Calculations on an isolated pair of neutral Cu and Mo atoms (lowest electronic state found) with scalar-relativistic r2SCAN yield a highest occupied molecular orbital energy at a separation of 2.2 Å of -4.44 eV.
Calculations on the gas-phase reaction HfCpCl3 + Si(NH2)4 → Hf(NHSi(NH2)3)CpCl2 + HCl (second reactant: a molecular model of an amino group; surface modeled: silicon nitride) with ωB97X-D3(BJ) (remark: the pair has a much lower bound form, so the molecule may stay on the site instead; the new group bends back onto the metal, which a surface may not allow) yield a ΔS of reaction at 1 bar and 298 K of -48.4 J/(mol K) and a ΔZPE of reaction of -6.3 kJ/mol.
With RPBE + Boltzmann transport, we obtain for L12 NbRu₃ [Pm-3m, cubic] (remark: the same calculation in r2SCAN missed its lab check; the mean free path is too short for Boltzmann transport to be reliable) a carrier mean free path of the electrons at 295 K, as the ρλ product over the electron-phonon resistivity of 3.57 nm and a current-weighted electron MFP at 295 K of 4.70 nm.
With DFT (LDA), we obtain for antipolar orthorhombic (Pbca) HfO2 with Al on 12.5% of the cation sites and compensating vacancies on 3.12% of the O sites, with the dopants filling adjacent cation planes in turn, normal to the polar phase's a axis (stress-free, Hf28Al4O62 cell) (remark: not checked against measurements) a calculated electronic band gap (counting any defect levels) of 3.86 eV.